DFT results

CuIrMg4Sn2 (#187) / r²SCAN / DOS within ~0.2 eV of EF: 0.239 states/eV per atom
As2Ba3P (#189) / vdW-DF3-opt1 / electron effective mass m*: 0.26 m0
BeZnGe2P2As2 (P1) / MS-PBEl / volume: 20 Å^3/atom
1T-hafnium diselenide, 1 GPa / r2SCAN+D3(BJ) (remark: without LO-TO splitting) / maximum zone-center phonon frequency (no LO-TO splitting): 225 cm⁻¹